1. LiGd2RuO6 (P21/c): hybrid DFT (HSE06) (remark: without scattering by spins) lattice contribution to the a-axis thermal conductivity at room temperature (HSE06 + BTE) 2.80 W m-1 K-1, HSE06 phonon thermal conductivity in the b direction at room temperature from Boltzmann transport theory 2.86 W m-1 K-1, κ<sub>L</sub> along c at room temperature (HSE06, phonon BTE) 2.89 W m-1 K-1, mean lattice contribution to the thermal conductivity at room temperature with all elements monoisotopic (Boltzmann equation, HSE06) 2.88 W m-1 K-1, highest principal lattice thermal conductivity at room temperature from the Peierls–Boltzmann equation with the HSE06 hybrid functional 2.95 W m-1 K-1
2. YPdSn (Pnma): DFT (r2SCAN) calculated band-gap energy 0.0 eV